Calculated properties

compound & space group & functional & remark & σ_aa/τ at zero doping and T = 300 K [×10¹⁸ per Ω m s] & σ_aa/τ at zero doping and T = 600 K [×10¹⁸ per Ω m s] & σ_aa/τ at zero doping and T = 900 K [×10¹⁸ per Ω m s] & intrinsic c-axis conductivity normalised by the relaxation time τ at 300 K [×10¹⁸ per Ω m s] & intrinsic c-axis conductivity normalised by the relaxation time τ at 600 K [×10¹⁸ per Ω m s] & intrinsic c-axis conductivity normalised by the relaxation time τ at 900 K [×10¹⁸ per Ω m s] \\
\hline
Cu2MgSnSe4 & I-42m & r²SCAN + spin-orbit coupling & The undoped crystal's own electrons and holes change the coefficient by 10 μV/K or more up to 10¹⁸ per cm³ at 300 K, up to 10¹⁹ at 600 K and up to 10²⁰ at 900 K, and the second set's often at heavier doping and lower temperature too. Those values, of which some even have their sign reversed, hang on the gap, and on giving electrons and holes the same relaxation time. r2SCAN usually makes a gap too narrow. HSE06 gives these bands a gap of 0.91 eV & 0.032 & 0.51 & 1.6 & 0.035 & 0.54 & 1.6 \\